Computed values

At the HSE06 level, Ir₅V (P4/mmm) shows a density of states N(E) averaged over approximately EF ± 0.2 eV of 0.668 states/eV per atom, a G_Hill of 200.3 GPa, a polycrystalline Young's modulus (Hill) of 508.3 GPa, a C11 of 695.6 GPa, a C12 of 157.9 GPa and a C13 of 255.1 GPa.
At the PBEsol level, AlSiSr (P4/nmm) (on the lattice of CaAlSi) shows a density of states N(E) averaged over approximately EF ± 0.2 eV of 0.680 states/eV per atom, a polarization-averaged intraband plasma energy of 4.074 eV, a Drude ħω_p (ab-plane component) of 4.470 eV, an intraband plasma frequency ωp (E ∥ c) of 3.134 eV, a bulk resistivity × MFP, directional mean of 13.65 10⁻¹⁶ Ω m² and a basal-plane resistivity scaling figure of merit (ρ0λ) of 11.67 10⁻¹⁶ Ω m².
At the LDA level, L12 AgPt₃ (Pm3̄m) (+1.6% uniaxial strain along [001], other dimensions held) (remark: doubtful) shows a density of states N(E) averaged over approximately EF ± 0.2 eV of 0.905 states/eV per atom.
According to optB88-vdW, Cu₂Ga₃ (P3̄m1) (+2.25% uniaxial strain along [0001]) has a density of states N(E) averaged over approximately EF ± 0.2 eV of 0.364 states/eV per atom, a strain-induced change in total energy of 1.388 meV/atom and a σ_uniaxial (tensile > 0) of 1.161 GPa.
At the r2SCAN+SOC level, AgAlMo₂Ru₄ (R3̄m) (on the lattice of Mo2Ru4CuAl) shows a density of states N(E) averaged over approximately EF ± 0.2 eV of 0.289 states/eV per atom.
According to optB88-vdW, AuPt₅ (P4/mmm) has a density of states N(E) averaged over approximately EF ± 0.2 eV of 1.542 states/eV per atom.
At the optPBE-vdW level, GePdTe (Pmn2₁) shows a density of states N(E) averaged over approximately EF ± 0.2 eV of 0.413 states/eV per atom.
According to BLYP, AlInNiPd (F4̄3m) has a density of states N(E) averaged over approximately EF ± 0.2 eV of 0.403 states/eV per atom and an average vF of 8.593 10⁵ m/s.